Computed values

The nearest metal to an H on metal at an O vacancy holding one H (charge +1) in amorphous oxide with a metal composition of In:Ga:Zn = 3:1:2 was studied in LAK ΔSCF on r2SCAN geometries (remark: not checked against measurements; a learned potential made the glass; some sites include a lasting rearrangement of the glass), where its 1-standard-deviation spread of the Zn 2p XPS chemical shift over the 9 sites at which that atom is zinc equals 0.18 eV.

Within ωB97M-V/SMD//B3LYP-D4, the SiH2(OH)–SbH2 cluster model of Sb-doped silicon with its Si–Sb bond cleaved by NH2O⁻ in aqueous solution (3 added explicit waters, c(etchant) = 1 mol/L, along the associative path) (remark: this method missed its lab check) is found to have a complexation free energy at 25 °C (reactant complex minus separated reactants) of -19.7 kJ mol⁻¹, a Gibbs free energy change at 25 °C from the separated reactants to transition state 1 (Si-O bond-forming step) of 15.7 kJ mol⁻¹, a Gibbs free energy at 25 °C of adduct intermediate Int1 referenced to the infinitely separated reactants of -31.4 kJ mol⁻¹, a relative free energy of TS2 at 25 °C (Si-Sb cleavage, separated reactants taken as zero) of -20.7 kJ mol⁻¹, a Gibbs free energy of the second intermediate (bond cleaved, new group on the central atom) relative to the separated reactants at 25 °C of -50.4 kJ mol⁻¹ and a Gibbs energy ΔG of transition state 3 (hydrogen transfer step) with respect to infinitely separated reactants at 25 °C of -18.5 kJ mol⁻¹.

Within B2GP-PLYP-D3(BJ)//ωB97X-D3(BJ), gaseous W(CO)2 (name: dicarbonyltungsten) (remark: this method's mean absolute error is over its lab check's limit) is found to have an adiabatic electron affinity of 1.63 eV.

The recoil ejection of F from the surface of clean MgO(100) after replacing O with 2 F at 0.7 nm⁻² (outward normal impulse on the fluorine atom, bound to the surface via 5 magnesium neighbors and recessed 1.86 Å from the highest atom, recoil energy 15.3 eV, one trajectory in a 1.41 nm² cell at 0 K) was studied in r2SCAN molecular dynamics, where its restoring force on F at 4.37 fs equals 3.95 eV/Å, its restoring force on F at 9.06 fs equals 6.43 eV/Å, its restoring force on F at 13.37 fs equals 4.44 eV/Å, its restoring force on F at 19.73 fs equals 2.68 eV/Å, its restoring force on F at 25.43 fs equals 2.35 eV/Å and its restoring force on F at 32.48 fs equals 1.93 eV/Å.

Within r2SCAN on HSE06 geometries, a titanium atom occupying a silicon lattice site paired with the fluorine interstitial in 4H-SiC in P6_3mc, #186 (4H polytype, charge 0, spin 1/2, on the quasi-cubic site of Si, about Cs symmetry, nucleus: Si with 4 C at 1.81 to 1.96 Å and 1 Ti at 2.58 Å, 2.58 Å from the atom with the most spin) (remark: this charge is never the stable one) is found to have a spin-up minus spin-down electron count in the atom's Voronoi cell of 0.042 electrons.

A molybdenum atom occupying a boron lattice site in zinc-blende BP in F-43m, #216 (neutral charge state, 1 unpaired electron, defect concentration 1 × 10²⁰ cm⁻³) was studied in HSE06 (partly with r2SCAN force constants) + T-matrix and Boltzmann transport (remark: the same calculation in r2SCAN missed its lab check; leaves out scattering by the defect's spin or reorientation; rough, as its electronic state depends on the k-points; the force constants are rough), where its mean phonon-defect scattering rate at 1.5 THz (mass perturbation only) equals 0.29 ns⁻¹, its mean phonon-defect scattering rate at 2 THz (mass perturbation only) equals 1.1 ns⁻¹, its mean phonon-defect scattering rate at 3 THz (mass perturbation only) equals 9.2 ns⁻¹, its mean phonon-defect scattering rate at 4 THz (mass perturbation only) equals 79 ns⁻¹, its mean phonon-defect scattering rate at 6 THz (mass perturbation only) equals 180 ns⁻¹ and its mean phonon-defect scattering rate at 8 THz (mass perturbation only) equals 80 ns⁻¹.

Within r2SCAN on HSE06 geometries, a rhenium atom occupying a gallium lattice site in beta-Ga2O3 in C2/m, #12 (charge +2, spin 1, on the Ga site with 6 O at a mean 2.00 Å, about C1 symmetry, nucleus: Re with 6 O at 1.88 to 2.05 Å, part of the defect and with the most spin) (remark: transition-metal guests' couplings missed their lab check; the orbital term is left out, and may be large) is found to have an anisotropic ¹⁸⁷Re hyperfine constant b (A∥ = a + 2b) of 107 MHz.

Ga migration by the vacancy mechanism in TiTaN2 in I41/amd (an ordered alloy, on N's site, paired with a vacancy of N) was studied in DFT (r2SCAN) (remark: not checked against measurements), where its solute–vacancy binding energy (positive = attractive) equals 0.33 eV.

Within DD-PBE0 on r2SCAN geometries, an extra Ir atom in amorphous TiO2 (charge +1, mean over cells) (remark: not checked against measurements; a learned potential made the glass) is found to have an Em (10 Å, from lowest-energy site) of 2.57 eV.

Within DD-r2SCAN, a fluorine atom occupying an oxygen lattice site paired with an oxygen vacancy defect in quartz (SiO2) in P3_221, #154 (total magnetic moment 0 μB for q = +3 and 1 μB for q = +2, metastable configuration at q = +2) (remark: one charge is never the lowest (negative U); the pair isn't bound at some charges; an unsure charge correction; one vibration describes it poorly; such values missed their lab check) is found to have a Huang-Rhys parameter for charge state +3, from the relaxed geometry of charge state +2 of 64, an effective phonon frequency ħΩ for charge state +3 in the +3/+2 configuration coordinate diagram of 34 meV, an effective phonon frequency ħΩ for charge state +2 in the +3/+2 configuration coordinate diagram of 20 meV and a luminescence band width at 0 K for capture of a hole by the defect with charge +2 of 0.51 eV.

Within rev-vdW-DF2, PF3 adsorbed on Si-terminated PtSi(011) (axes b < a < c) precovered with 12.7 Pt per nm² (1.58 nm² cell) (remark: the surface itself rearranges; the layer rearranges into a lower form than its reference; an adsorbed state may be short-lived; the layer has a lower arrangement that the search missed; the layer is metastable) is found to have a sum of net atomic Bader charges over the adsorbate of 0.14 e, a work-function difference between the surface with and without the adsorbate of 0.06 eV and a highest-frequency harmonic mode of the adsorbate of 832 cm⁻¹.

Within RPBE at r2SCAN's lattice, a carbon atom occupying an oxygen lattice site paired with an yttrium atom occupying an aluminum lattice site in alpha-Al2O3 (charge +3, C1 symmetry, local vibrational mode: the highest of 2, mainly a stretch of O-C) (remark: its lab check passed, but had no case like this) is found to have a harmonic vibrational frequency of 1092 cm⁻¹.

one S atom filling a single Si vacancy 3.3 Å beneath the Ni/Si-terminated (010) facet of NiSi (indices refer to a cell with b < a < c) was studied in RPBE on rescaled rev-vdW-DF2 geometries (remark: the same calculation in rev-vdW-DF2 missed its lab check on pure metals), where its substitution energy ΔE_sub (S reservoir: H2S gas minus H2, Si reservoir: solid Si) equals 1.47 eV and its E_segr from a like site at 5.0 Å depth to this site (negative if exothermic) equals 0.04 eV.

an O vacancy with 2 La in place of 2 Hf beside it near the interface of amorphous HfO2 on monolayer WS2 (1.1 Å deep in a-HfO2, measured from interface 1) was studied in HISS (remark: one site in one model; shallow levels aren't counted; a nearby site is lower; a lower state of another sort isn't counted), where its most stable charge state for EF at the valence band maximum of monolayer WS2 equals 2 e and its energetically most favourable defect charge with the Fermi level at the CB edge of a single WS2 layer equals 0.00 e.

Within DFT (r2SCAN), the Mn-F complex formed by replacing two Cu atoms with one Mn and one F in Cu in Fm-3m, #225 (108-site supercell, r = 4.00 Å, lattice-site spacing 3.57 Å, no neighbours of the host in common) is found to have a V_rel(pair) − ΣV_rel(isolated defects) of 0.1 Å^3, a largest shift in position of any host atom of 0.07 Å, a QTAIM atomic charge q(Mn) of 0.71 e, a minimum Mn-Cu distance of 2.55 Å, a Mn off-site displacement of 0.00 Å and a QTAIM atomic charge q(F) of -0.75 e.

Within r2SCAN+rVV10, I-covered Ir(100) at a coverage of 3.4 I atoms/nm², starting from the clean surface (1.18 nm² supercell) (remark: this method missed its lab check on level shifts) is found to have a work function (WF) of 4.07 eV and a change in work function from the unmodified surface of -1.66 eV.

Within rev-vdW-DF2, the surface reaction AlH(CH3)2* → Al(CH3)2* + H* over NiAl(110) (Al/Ni termination) at an acac coverage of 2.4 per nm² (1.64 nm² cell, acac: acetylacetonate) (remark: this method puts whole depositions too far uphill; an adsorbed state may be short-lived; the layer rearranges into a lower form than its reference) is found to have a ΔrE for separately adsorbed species of -0.54 eV.

Within DD-PBE0 on HSE06 geometries, a tellurium atom occupying a phosphorus lattice site paired with a gallium vacancy defect in cubic GaP (charge -1, spin 1/2, about Cs symmetry, nucleus: P with 4 Ga at 2.36 to 2.38 Å, 3.79 Å from the atom with the most spin) (remark: the isotropic part lacks core polarization) is found to have an isotropic ³¹P hyperfine coupling constant of 34.6 MHz and a ³¹P dipolar HFC A_dip (A∥ = A_iso + 2A_dip) of 15.5 MHz.

Within hybrid DFT (HSE06), a lanthanum atom occupying a molybdenum lattice site in rhombohedral MoS2 (remark: the carriers may be the host's own; may be too deep; less sure for a partly filled d or f shell; a lower state may be missing; not checked against measurements) is found to have a (0/-) thermodynamic transition level above the valence band edge of 0.10 eV.

Interstitial Ag in wurtzite BeO in P63mc was studied in DFT (r2SCAN) (remark: the guest may have taken a host atom's site; may be far off, from a poor partition), where its Bader charge of the Ag atom in charge state 0 equals 0.09 e and its Bader charge of the Ag atom in charge state -1 equals -0.34 e.

Within LAK on r2SCAN geometries, an O atom (bonded to 1 In and 3 Zn; 3.61 Å from the defect) at an O vacancy holding two H (charge 0; as two H on metals; the missing O was bonded to 2 Ga and 1 Zn; nearest metals Ga at 1.7 Å, Zn at 2.6 Å, Ga at 2.6 Å, Ga at 3.1 Å and Ga at 3.1 Å) in amorphous oxide with a metal composition of In:Ga:Zn = 1:2:1 (remark: such values missed their lab check; a learned potential made the glass; includes a lasting rearrangement of the glass) is found to have a ¹⁷O NMR quadrupolar coupling parameter C_Q of -2.12 MHz.

Within HSE06 on r2SCAN geometries, an O atom (bonded to 2 In and 1 Ga; 3.27 Å from the defect) at an O vacancy (charge 0; the missing O was bonded to 2 In and 1 Ga; nearest metals In at 1.7 Å, In at 1.9 Å, Ga at 2.0 Å, In at 3.6 Å and In at 3.8 Å) in amorphous In-Ga-O with In:Ga = 2:1 (remark: such values missed their lab check; a learned potential made the glass) is found to have a ¹⁷O NMR quadrupolar coupling parameter C_Q of -2.31 MHz.

Within ωB97M-V//ωB97X-D3(BJ), the gas-phase dissociation P(OH)(OiPr)2 → P(OiPr)2 + OH (remark: not checked against measurements) is found to have a BDE(0 K) of 4.49 eV.

the aqueous reaction HF + C6H8O3Si (SMILES O[Si](O)(O)c1ccccc1) → SiF(OH)3 + C6H6 (SMILES c1ccccc1) (undissociated molecules at 1 mol/L in pure water, no explicit solvent) was studied in DLPNO-CCSD(T)/CBS//B3LYP-D4 plus ωB97M-V/SMD solvation (remark: checked against only a few measurements; the continuum hydrates HF too weakly), where its Gibbs free energy of reaction at 25 °C equals -144.8 kJ mol⁻¹.

gaseous W(vtms)(CO)3 (name: tricarbonyl(vinyltrimethylsilane)tungsten) was studied in ωB97M-V//ωB97X-D3(BJ) (remark: not checked against measurements), where its adiabatic ionization energy (AIE) equals 6.84 eV.

Interstitial O next to a vacancy of Al in Cu2Al3 in P-3m1 (vacancy on the 1a Al site) was studied in LAK + defect scattering theory (remark: not checked against measurements; only metastable, as the same atoms are lower as a pair), where its orientationally averaged specific residual resistivity (dilute limit) equals 31.2 μΩ cm per at.%.

The reaction N-AlCl2* + NH3 + NH3 → N-AlCl(NH2)* + NH3·HCl (co-reactant's ligand exchange; following N-H* + AlCl3 → N-AlCl2* + HCl; the grafted Al is bonded to one N and two NH2 of the surface) on AlN (10-10) facet with one Al–NH2 bond per top Al and one N–H bond per top N (cell area 0.93 nm²) was studied in HSE06-D3(BJ)//r2SCAN+rVV10, where its calculated thin-slab band gap including surface states before the reaction equals 4.76 eV, its vacuum-referenced highest occupied level of the unreacted slab equals -6.83 eV and its lowest unoccupied orbital energy of the unreacted slab on the vacuum scale equals -2.08 eV.

an unsupported 6-cation-layer (001) slab cleaved from ferroelectric o-Hf0.5Zr0.5O2 (Pca21) (polar axis c, Hf and Zr in alternate planes, with 1 × (O replaced by NH) on each face per 26 Å² cell, faces named by its polarization as cut) was studied in one-shot HSE06 on r2SCAN+rVV10 orbitals and geometries (remark: not checked against measurements; the film left that phase as it relaxed, and what it became depends on the search; rough, as the bare film leaves this phase), where its E_sub per O replaced by NH (referenced to the clean slab, NH3 consumed, H2O formed, negative if favored) equals 1.097 eV.

the reaction CH3NH2* → CH3* + NH2* on Al-terminated D0₂₃-ZrAl3(110) was studied in optB88-vdW//rev-vdW-DF2 (remark: not checked against measurements), where its ΔrE for separately adsorbed species equals -1.21 eV.

Within HISS, a V_S+NH defect near the interface of a-HfO2 on single-layer MoS2 (1.5 Å inside the MoS2 monolayer, measured from interface 1) (remark: one site in one model; the passivant doesn't stay bonded at the defect; includes a wider rearrangement of the stack; the same calculation in HSE06 missed its lab check) is found to have an E(+2/+1) − Ev, 1L-MoS2 of 0.08 eV and an E(+1/0) − Ev, 1L-MoS2 of 0.61 eV.

An indium atom occupying a gallium lattice site in ordered Ga0.75Al0.25P in P-43m, #215 (ordered phase of the alloy) was studied in DFT (r2SCAN), where its Bader charge of the In atom in charge state 0 equals 0.95 e.

W_i in amorphous Ni50Zr50 (largest-void insertion with ionic relaxation, mean of the per-site values) was studied in DFT (r2SCAN) (remark: a learned potential made the glass), where its Bader charge of W at rest equals -0.88 e, its QTAIM atomic volume of W at the equilibrium position equals 22.3 Å^3, its W magnetic moment at the energy minimum equals 0 μ_B and its shortest interatomic distance from W after relaxation equals 2.48 Å.